DFT results

HSEsol run on Mn3Fe9CoNi2 (No. 8) finished: average DOS within approximately ±0.4 eV of the Fermi level = 0.440 states/eV per atom, DOS spin polarization near E_F = -53.83 %, maximum spin magnetic moment on a single atom = 3.403 μB
r²SCAN run on FePt2Au3 (No. 8) finished: average DOS within approximately ±0.4 eV of the Fermi level = 0.613 states/eV per atom, DOS spin polarization near E_F = -43.69 %, maximum spin magnetic moment on a single atom = 3.361 μB, mixing energy relative to FePt5 and FeAu5 in the C2/m structure = 23.16 meV atom⁻¹
HSE run on MgGa5O8 (No. 216) finished: average DOS within approximately ±0.4 eV of the Fermi level = 0.074 states/eV per atom
HISS run on Ti3AgS6 (No. 163) finished: average DOS within approximately ±0.4 eV of the Fermi level = 0.337 states/eV per atom
SCAN+rVV10 run on ZrMoSi (No. 62) finished: average DOS within approximately ±0.4 eV of the Fermi level = 0.429 states/eV per atom
vdW-DF3-opt2 run on ZrV4Mo (No. 216), neutral vanadium vacancy defect, 24-atom supercell finished: average DOS within approximately ±0.4 eV of the Fermi level = 1.250 states/eV per atom
r²SCAN run on Ag15InSn4 (No. 123), neutral interstitial indium, 40-atom supercell finished: average DOS within approximately ±0.4 eV of the Fermi level = 0.307 states/eV per atom
r²SCAN run on RhPt5Zn6 (P2/m) finished: average DOS within approximately ±0.4 eV of the Fermi level = 0.266 states/eV per atom
TM run on ScCoTiSi2 (No. 12), substitutional iron impurity at the cobalt site, 1 of 6 replaced finished: average DOS within approximately ±0.4 eV of the Fermi level = 0.631 states/eV per atom
SOGGA run on Mg2Ag3PdAl4 (No. 1) finished: average DOS within approximately ±0.4 eV of the Fermi level = 0.286 states/eV per atom, mixing energy relative to MgAg2Al2 and MgPd2Al2 in the C2/m structure = -9.004 meV atom⁻¹
rVV10 run on Pt2B (Fddd) finished: average DOS within approximately ±0.4 eV of the Fermi level = 0.303 states/eV per atom
rMS-RPBEl run on WTlOBr4 (No. 2) finished: average DOS within approximately ±0.4 eV of the Fermi level = 0.574 states/eV per atom
r²SCAN run on SrPdPb3 (No. 42) finished: average DOS within approximately ±0.4 eV of the Fermi level = 0.367 states/eV per atom
r²SCAN run on B19 TiPd (No. 51) finished: average DOS within approximately ±0.4 eV of the Fermi level = 1.077 states/eV per atom
GGA-PBEsol run on Fe3Pt2Ni5 (No. 123), substitutional aluminum impurity at the nickel site (site 2 of 3), 5% Al doping finished: average DOS within approximately ±0.4 eV of the Fermi level = 1.063 states/eV per atom, DOS spin polarization near E_F = -38.11 %, net spin magnetisation per cell = 44.58 μB, maximum spin magnetic moment on a single atom = 2.737 μB
r²SCAN run on RuSn2 (No. 140), substitutional osmium impurity at the ruthenium site, 25% Os doping finished: average DOS within approximately ±0.4 eV of the Fermi level = 0.606 states/eV per atom